First-principles data

DFT-r2SCAN run on rhombohedral Hf5N8Sc3 (R-3m, no. 166) finished: net magnetic moment = 0.00 μB per atom
PBEsol+DMFT at 600 K with no U on the anions, paramagnetic, at long wavelengths run on sekaninaite (Al4Fe2O18Si5) finished: long-wave refractive index by DMFT = 1.598 [expt.: refractive index 1.57 (sekaninaite, orthorhombic, at 589 nm)]
DFT-r2SCAN run on hexagonal N2TlZr3 (P63/mmc, no. 194) finished: net magnetic moment = 0.00 μB per atom
first-order quasi-harmonic phonons in HSE06 (with r2SCAN's k-mesh correction) run on monoclinic Ca3Ga2N4 (C2/c, no. 15) finished: volume at 300 K with vibrations by HSE06 = 13.83 Å³ per atom, share of the positive part of the expansion at 300 K that modes with a negative Grüneisen parameter cancel, by HSE06 = 0.00 %
DFT-r2SCAN run on tetragonal Ag5MgZn4 (1 0 3) surface (P4/mmm, no. 123) finished: work function = 4.33 eV
DFT-r2SCAN run on Sc4C5 (Pbam) finished: density = 3.45 g/cm³, energy above competing phases = 19 meV/atom, cohesive energy = 6.57 eV/atom, states at Fermi level = 0.31 per eV per atom
DFT-HSE06 run on monoclinic Al4O8Si (C2/m, no. 12) finished: calculated band gap = 6.67 eV [expt.: Al4O8Si (mullite, Pbam): band gap 7.7 eV (single crystal, 2:1-mullite)]
r2SCAN+rVV10 run on monoclinic Ca3O12PbTi4 (Pm, no. 6) finished: volume = 11.4 Å³ per atom
DFT-r2SCAN run on Zr6Cu7Zn16 (Fm-3m) finished: net magnetic moment = 0.00 μB per atom
DFT-r2SCAN run on Y5Os2O12 (C2/m) finished: volume = 13.1 Å³ per atom
DFT-r2SCAN run on monoclinic HfNa3NbO12Si3 (Cc, no. 9) finished: electronic permittivity by r2SCAN = 3.08
DFT-r2SCAN run on tetragonal Ag2S4SnZn (I-42m, no. 121) finished: shear modulus = 18 GPa, Young's modulus = 49 GPa
DFT-r2SCAN run on Cs6RbS (C2/c) finished: net magnetic moment = 0.00 μB per atom
r2SCAN+rVV10 run on tetragonal LaN4PZn2 (I-42m, no. 121) finished: formation energy = -0.93 eV per atom
r2SCAN+rVV10 run on hexagonal AuKTe (11-23) surface (P63/mmc, no. 194) finished: surface energy = 0.38 J/m²
the Bethe-Salpeter equation for an X-ray absorption spectrum (on r2SCAN's bands) run on SrBiO3 (P21/c), element: O, site: O3 (remark: at one of O's 3 sites) finished: cross-section at the first peak of the O K edge by the Bethe-Salpeter equation = 1.39 Mb
DFT-HSE06 run on Ag2CuSbO4 (P1) finished: formation energy = -0.57 eV per atom
a photodiode's simulation (drift-diffusion, with HSE06's gap and AMSET on r2SCAN's bands) run on baddeleyite-type HfO2 finished: photodiode bandwidth = 2.30 GHz, bandwidth-efficiency product = 2.30 GHz, saturation current density = 394.1 A/cm², quantum efficiency at 193 nm = 100 %
DFT-HSE06 run on Mg2CdZnO4 (I-42m) finished: calculated band gap = 3.00 eV
r2SCAN+rVV10 run on Ga5P3Se3 (Pmm2) finished: formation energy = -0.59 eV per atom
DFT-r2SCAN run on monoclinic AgCdGaTe3 (Cc, no. 9) finished: formation energy = -0.40 eV per atom
r2SCAN+rVV10 run on rhombohedral CdSSeZn (R3m, no. 160) finished: lattice thermal conductivity along a at 300 K by the Boltzmann equation in r2SCAN = 5.03 W/(m K), lattice thermal conductivity along b at 300 K by the Boltzmann equation in r2SCAN = 5.03 W/(m K), lattice thermal conductivity along c at 300 K by the Boltzmann equation in r2SCAN = 5.45 W/(m K), free path beyond which half of the heat is carried at 300 K by the Boltzmann equation in r2SCAN = 78.0 nm, mean lattice thermal conductivity with one isotope of each element at 300 K by the Boltzmann equation in r2SCAN = 5.27 W/(m K), share of the heat-carrying phonons' scattering that is by four-phonon collisions at 300 K by the Boltzmann equation in r2SCAN = 24.2 %
DFT-r2SCAN run on Ti4CuN2 (Cmcm), (001) surface finished: surface energy = 2.44 J/m²
DFT-r2SCAN run on orthorhombic AsLa2Pt8 (Amm2, no. 38) finished: formation energy = -0.95 eV per atom
Boltzmann transport at a constant relaxation time (r2SCAN's bands fitted to HSE06's, with spin-orbit coupling) run on ZnBeSe2 (I-42d), temperature: 900, bands: hse06, doping: 19 finished: Seebeck coefficient with 10¹⁹ holes per cm³ at 900 K from the bands alone = 465 μV/K, conductivity mass with 10¹⁹ holes per cm³ at 900 K = 0.73 mₑ, complexity factor with 10¹⁹ holes per cm³ at 900 K = 2.2, peak power factor with holes at 900 K for 10 fs = 50.5 μW/(cm K²), peak power factor with holes at 900 K for 10 fs along the best axis = 51.2 μW/(cm K²), ratio of the best axis's peak power factor with holes at 900 K to the worst axis's at that doping = 1.0
DFT-HSE06 run on InCrTeO6 (P-31c) finished: free path beyond which half of the heat is carried at 300 K by the Boltzmann equation in HSE06 = 80.1 nm, share of the heat-carrying phonons' scattering that is by four-phonon collisions at 300 K by the Boltzmann equation in HSE06 = 2.9 %
DFT-r2SCAN run on cubic BaPdSi (P213, no. 198) finished: phonon-limited resistivity at 300 K along the best direction in r2SCAN, with any correction for spin-orbit coupling = 38.85 μΩ cm
DFT-r2SCAN run on orthorhombic HfOZr (Pmn21, no. 31) finished: volume = 15.6 Å³ per atom
phonons at Γ and the response to a field (r2SCAN+rVV10) run on orthorhombic S4Sc2Sr (Pnma, no. 62) finished: static permittivity, as AMSET was given it = 16.4, polar phonon's effective energy = 43 meV
isotropic Eliashberg theory in r2SCAN run on ScAlGe (Cmcm) finished: superconducting temperature by isotropic Eliashberg theory = 0.0 K
DFT-r2SCAN run on rhombohedral O3SnZr (R3m, no. 160) finished: volume = 14.7 Å³ per atom
DFT-r2SCAN run on tetragonal Ag2CaGe2 (I4/mmm, no. 139) finished: shear modulus = 33 GPa, Young's modulus = 86 GPa